First-principles data

LDA run on Ge₄SSe₇Sn₄ in Pm, neutral Sn monovacancy (site 3 of 3), supercell of 32 atoms (remark: doubtful) finished: calculated largest E_g near the Fermi energy = 0.253 eV
OFR2 run on FO₃₁Si₄Zr₁₂ in Cm finished: maximum local spin moment = 0.492 Bohr magnetons
OFR2 run on Al₆Cu₃Ru in P3m1, Al-site Pb (site 1 of 6), 1/18 substitution finished: N(E) within ~0.4 eV of E_F = 0.224 states/eV per atom
vdW-DF3-opt2 run on Ag₄Se₄Ti in I-4, Se-site Te, 1/20 substitution finished: calculated largest E_g near the Fermi energy = 1.004 eV, calculated occupied-unoccupied gap = 1.004 eV
HSE06 run on (110)-oriented MgSe₂Zn surface in Pna2₁, thickness t = 10.7 Å finished: E_vac − E_CBM = 3.4 eV
LDA run on ZrIrNiAl in F-43m, (110) surface, 6.6 Å film finished: N(E) within ~0.2 eV of E_F = 0.581 states/eV per atom
PBEsol run on AuCu₃Ni₅ in Imm2 finished: cell volume per atom = 11 Å3/atom
HSE06 run on (010)-oriented S₄VZr surface in Pc, thickness t = 18.1 Å finished: calculated band gap = 0.5 eV